Computed values

[DD-PBE0] H interstitial in amorphous In-Ga-Mg-O (In:Ga:Mg = 1:1:1), sample #4, 154 atoms (remark: a learned potential made the glass; not checked against measurements): transition level below conduction band (+1/-1, between each charge's most stable site, counting only the hydride at -1) = -0.10 eV, transition level below conduction band (+1/-1, between each charge's most stable site) = 0.21 eV
[r²SCAN+rVV10] clean (2 × 1) Si(001) surface, gain peak (mostly the antisymmetric Ge-H stretch of GeH2 bonded to two Ge) in the infrared difference spectrum (after less before, reacting groups only, field normal to the surface, 20 cm-1 line width) of the step Ge2H6(g) → Ge2H5* + H* (at the two atoms of one dimer (bare Si and bare Ge)), 2.4 nm² surface cell (remark: not checked against measurements; the product may have lower forms): infrared intensity gained (per cell, as that of one line of the same height) = 58 km/mol
[transition-state theory with Eckart tunneling on r²SCAN-D4//ωB97X-D3(BJ)] gas-phase reaction BBr(NH2)2 + NH3 → B(NH2)3 + HBr (remark: the same calculation in ωB97M-V missed its lab check on rates): log10 of the rate constant in cm³ molecule⁻¹ s⁻¹ (100 °C, high-pressure limit) = -15.6, log10 of the rate constant in cm³ molecule⁻¹ s⁻¹ (200 °C, high-pressure limit) = -15.1, log10 of the rate constant in cm³ molecule⁻¹ s⁻¹ (300 °C, high-pressure limit) = -14.8, log10 of the rate constant in cm³ molecule⁻¹ s⁻¹ (400 °C, high-pressure limit) = -14.6
[transition-state theory with Eckart tunneling on r²SCAN-D4//ωB97X-D3(BJ)] the gas-phase ligand exchange Pt(CH3)2F4 + Al(CH3)3 → Pt(CH3)3F3 + Al(CH3)2F (remark: not checked against measurements; the pair may be trapped as a complex): log10 of the rate constant in cm³ molecule⁻¹ s⁻¹ (100 °C, high-pressure limit) = -18.9, log10 of the rate constant in cm³ molecule⁻¹ s⁻¹ (200 °C, high-pressure limit) = -18.3, log10 of the rate constant in cm³ molecule⁻¹ s⁻¹ (300 °C, high-pressure limit) = -17.9, log10 of the rate constant in cm³ molecule⁻¹ s⁻¹ (400 °C, high-pressure limit) = -17.5
[B3LYP-D4/C-PCM] the third transition state in the aqueous cleavage of the Si-O bond of SiF-O at a bridgehead of the cage Si(OSiH2O)3SiH (a cluster model of SiO2) by HF with H3O⁺, 3 further explicit waters, etchant at 1 mol/L, its parts already together, associative path; at this point: Si-O breaks: Si-O distance (bond to the leaving group) = 2.179 Å, magnitude of the imaginary frequency = 101 cm-1
[r²SCAN] Ti_Si at the coincidence interface of tetragonal WSi2(110) with 3C-SiC(111) terminated by Si, Γ = 1/0.71 atoms/nm², 4:9 interface supercell, twisted by 0.2°, SiC lattice strained -1.7% and -2.5% (remark: this method missed its lab check; an idealized interface, with no sites tried inside the SiC): Rice-Wang change in the work of separation per solute atom (negative if embrittling) (solute on the WSi2 fracture surface) = 0.21 eV, change in the work of separation per area (solute on the WSi2 fracture surface) = 0.05 J/m²
[harmonic transition-state theory on optB88-vdW//rev-vdW-DF2] MoSi2(10-11) surface reaction SiClI3* → SiI3* + Cl* (hexagonal crystal structure, Si-terminated slab) (remark: the same calculation in rev-vdW-DF2 missed its lab check on barriers; the surface itself rearranges; an adsorbate has partly split): log10 of the backward rate constant in s⁻¹ (300 °C, per site at unit coverages) = -5.2
[r²SCAN on HSE06 geometries] HfSiO4 (I41/amd), Ti on Hf's site next to a vacancy of O, charge -1, spin 1/2, about Cs symmetry, nucleus: O with 1 Si at 1.61 Å, 1 Ti at 2.11 Å and 1 Hf at 2.20 Å, 2.11 Å from the atom with the most spin (remark: in a test radical the isotropic part was over 25% off the all-electron value): isotropic ¹⁷O hyperfine coupling a = 2.49 MHz, axial ¹⁷O hyperfine coupling b (A∥ = a + 2b) = -1.68 MHz
[r²SCAN] amorphous multicomponent oxide with In, Ga and Zn cations in a mole ratio of 1:3:2, O atom (neighbours Ga at 1.88 Å (which has 4 O), Ga at 1.90 Å (3 O), Ga at 1.91 Å (4 O); 1.79 Å from the defect) at an O vacancy (charge +1; the missing O was bonded to 3 Ga; nearest metals Ga at 2.1 Å, Ga at 2.5 Å, Ga at 2.6 Å, Zn at 2.7 Å and Ga at 3.5 Å) (remark: not checked against measurements; a learned potential made the glass; this form is never the stable one in HSE06): isotropic ¹⁷O hyperfine coupling = -80.0 MHz, principal ¹⁷O hyperfine value (smallest in size) = -68.0 MHz, principal ¹⁷O hyperfine value (middle in size) = -69.0 MHz, principal ¹⁷O hyperfine value (largest in size) = -104 MHz
[DD-PBE0 on HSE06 geometries] HZO (HfZrO4) (#7), lanthanum incorporated on the zirconium sublattice next to tungsten incorporated on the hafnium sublattice, polar orthorhombic phase, Hf and Zr in alternate (001) planes, charge 0, spin 1/2, about C1 symmetry, nucleus: O with 1 W at 1.94 Å, 1 Zr at 2.24 Å and 1 Hf at 2.25 Å, 1.94 Å from the atom with the most spin: isotropic ¹⁷O hyperfine coupling a = 0.33 MHz, axial ¹⁷O hyperfine coupling b (A∥ = a + 2b) = -9.14 MHz, quadrupole coupling eQVzz/h of ¹⁷O = 3.82 MHz, net spin on the atom (in its Voronoi cell) = 0.061 electrons
[r²SCAN+rVV10] tetragonal MgZnSe2 (#115), vanadium incorporated on the magnesium sublattice, ordered alloy: unpaired electrons (charge +2) = 1, unpaired electrons (charge +1) = 2, unpaired electrons (charge 0) = 3, local moment on the V atom (charge +2, in its PAW sphere) = 1.21 μB, local moment on the V atom (charge +1, in its PAW sphere) = 1.94 μB, local moment on the V atom (charge 0, in its PAW sphere) = 2.54 μB
[PBE0-D3(BJ)//ωB97X-D3(BJ)] gas-phase dissociative ionization e⁻ + Te(NEt2)(OH) → Te(NEt2) + OH⁺ + 2 e⁻ (remark: not checked against measurements): thermochemical threshold energy at 0 K = 15.57 eV
[HSE06 (partly with r²SCAN force constants) + T-matrix and Boltzmann transport] rhombohedral indium gallium zinc oxide (ZnInGaO4) (#160), lithium incorporated on the gallium sublattice, ordered approximant, net defect charge -2 e, 1×10²⁶ defects/m³, e-ph scattering omitted (remark: the same calculation in r2SCAN missed its lab check on dopants that give free carriers; the defect's scattering is probably a little low; the real, disordered material conducts heat much less well): mean phonon-defect scattering rate (0.5 THz) = 0.042 ns⁻¹
[r²SCAN] amorphous multicomponent oxide with In, Ga and Zn cations in a mole ratio of 1:4:1, Ga atom (with a share of the trapped electrons; neighbours O at 1.85, 1.90 and 2.00 Å; nearest metal In at 2.61 Å; 2.61 Å from the defect) at interstitial H (charge -1; as a hydroxyl; nearest metals Ga at 2.3 Å, Ga at 2.4 Å, Ga at 2.6 Å, Ga at 2.7 Å and Ga at 2.8 Å) (remark: such values missed their lab check; a learned potential made the glass; metals trap two of the electrons, and in HSE06 such forms are almost never as stable as charge +1; includes a lasting rearrangement of the glass): quadrupole coupling C_Q of ⁷¹Ga = 19.6 MHz, field-gradient asymmetry η = 0.66
[RPBE on r²SCAN geometries] trigonal ditantalum nitride (Ta2N) (#162), zinc interstitial (remark: not checked against measurements; it pushes an atom of N off its site): solution energy (against bulk Zn) = 5.55 eV
[a mean-field microkinetic model on RPBE//rev-vdW-DF2 (worse than guessing on published processes)] WF6/H2 thermal ALD process for W on W(110), doses: 10 Pa for 2 s then 100 Pa for 10 s, with 5 s purges (remark: this model missed its lab check; no growth of W; that may be false, as this functional puts deposition too far uphill): net W growth per cycle (100 °C) = 0.00 atoms/nm²